Computed values

With r2SCAN+D3(BJ), we obtain for a 2D slab of SiSe2 (space group P-4m2) (1L) a hole mass (harmonic mean over directions) of 0.525 m_e.
Calculations on Hg2MgS3 (space group Imm2) with r2SCAN meta-GGA yield a hole mass (harmonic mean over directions) of 0.305 m_e.
Calculations on SrCaW2O8 (space group P2) with r2SCAN meta-GGA yield a hole mass (harmonic mean over directions) of 2.140 m_e, a shear modulus (Hill average) of 37.86 GPa, a Young's modulus (Hill average) of 99.13 GPa, a highest zone-centre vibration of the computed cell of 904.8 cm⁻¹, an energy of mixing from SrWO4 and CaWO4 in the P2/c structure of 8.728 meV/atom and a Poisson's ratio (Hill average) of 0.309.
With HSE06 hybrid DFT, we obtain for BiAg2SbF8 (space group I4/mmm) a hole mass (harmonic mean over directions) of 1.821 m_e.
With DFT (PBEsol), we obtain for Al2Ga4AsSb5 (space group C2) a hole mass (harmonic mean over directions) of 0.078 m_e.
Calculations on B2NP (space group Pmc21) with SCAN yield a hole mass (harmonic mean over directions) of 0.300 m_e.
With rev-vdW-DF2, we obtain for Be6SeS5 (space group P31m) a hole mass (harmonic mean over directions) of 0.795 m_e, a shear modulus (Hill average) of 22.84 GPa, a Young's modulus (Hill average) of 57.74 GPa, a highest zone-centre vibration of the computed cell of 615.4 cm⁻¹, an energy of mixing from BeSe and BeS in the P-3m1 structure of 3.336 meV/atom and a Poisson's ratio (Hill average) of 0.264.
With DFT (PBEsol), we obtain for CuAuK4AsP (space group Cm) a hole mass (harmonic mean over directions) of 1.687 m_e, a shear modulus (Hill average) of 11.96 GPa, a Young's modulus (Hill average) of 30.87 GPa, a highest zone-centre vibration of the computed cell of 332.4 cm⁻¹, an energy of mixing from K4AuCuAs2 and K4AuCuP2 in the C2/m structure of 0.385 meV/atom and a Poisson's ratio (Hill average) of 0.291.
With DFT-LDA, we obtain for SnPbSSe (space group R3m) (remark: doubtful: the gap is so narrow that the bands may be inverted) a hole mass (harmonic mean over directions) of 0.282 m_e.
Calculations on Li2CsSb (space group Pmmn) with DFT-LDA (remark: doubtful) yield a hole mass (harmonic mean over directions) of 0.329 m_e.
With mBJ, we obtain for ordered Mg0.125Cd0.25Zn0.625O (space group Pm) a hole mass (harmonic mean over directions) of 1.141 m_e.
With DFT (PBEsol), we obtain for ZnLiKTe2 (space group C2/m) a hole mass (harmonic mean over directions) of 0.378 m_e, a shear modulus (Hill average) of 10.04 GPa, a Young's modulus (Hill average) of 26.22 GPa, a Poisson's ratio (Hill average) of 0.305 and a longitudinal speed of sound in a polycrystal of 2.908 km/s.